crystal  space group  functional  remark  highest phonon wavenumber at q = 0 (without LO–TO splitting) [cm-1]
Pb2SeTe  P-4m2  DFT-PBEsol  without LO-TO splitting  121
KAlHf2O6  P4/mmm  DFT-PBEsol  without LO-TO splitting  925